Computed values

[DFT (PBE)] SrCa5Nb2O8 (space group I4/mmm) (remark: doubtful: it includes the strain energy of another functional's geometry): alloy formation enthalpy from the Pm-3m parent compounds Ca3NbO4 and Sr3NbO4 = 12.05 meV/atom
[SevenNet-l3i5 (machine-learned potential)] Nb2CaSr5O8 (space group No. 139) (remark: doubtful: the cell and its end members may not have kept one structure): alloy formation enthalpy from the Pm-3m parent compounds Ca3NbO4 and Sr3NbO4 = 9.083 meV/atom